| Formula | Case | Functional | Remark | log₁₀ of the net reaction rate per surface site (s⁻¹) at 150 °C, side reactions ignored | log₁₀ of the net reaction rate per surface site (s⁻¹) at 250 °C, side reactions ignored | log₁₀ of the net reaction rate per surface site (s⁻¹) at 350 °C, side reactions ignored |
|---|---|---|---|---|---|---|
| a-SiO2 with a surface OH coverage of 4.1 per nm² | reaction O-H* + HfCl4 → O-HfCl3* + HCl at a full inhibitor layer of trimethoxy(propyl)silane (bound by Si(nPr)(OMe)3 + H* → SiC5H13O2* + CH4O; 2.8 per nm²), less one molecule per cell,, 1.45 nm² cell, gas at 10 Pa | transition-state theory on ωB97M-V//r2SCAN+rVV10 | not checked against measurements; an unconfirmed saddle; one patch of a glass that a learned potential made; the separated products may be too high; the slab has a lower form; with estimated vibrations | 4.2 | 4.1 | 4.1 |
| a-Si3N4 surface bearing 4.3 NH2 groups and 4.3 NH groups per nm² | reaction N-H* + Ru(tmm)(CO)3 → N-Ru(CO)3(tmm·H)* (Ru(tmm)(CO)3 = tricarbonyl(trimethylenemethane)ruthenium) at a full inhibitor layer of 2,2,6,6-tetramethyl-3,5-heptanedione (enol) (bound by Hthd + NH2* → C11H19O2* + NH3; 1.7 per nm²), 1.16 nm² cell, gas at 10 Pa | transition-state theory on r2SCAN+rVV10 | not checked against measurements; from a constrained structure, not a true saddle; its edge-sharing tetrahedra may be unusually reactive; one patch of a glass that a learned potential made; the final products' energy is unknown; the slab has a lower form; with estimated vibrations | -46.7 | -37.8 | -31.8 |